DFT results

With MACE-MPA-0+D3(BJ) (machine-learned potential), we obtain for rhombohedral Ca₃AsPO₈ (R3m) (remark: doubtful: the cell and its end members may not have kept one structure) an energy of mixing from Ca3P2O8 and Ca3As2O8 in the R-3m structure of 6.995 meV/atom.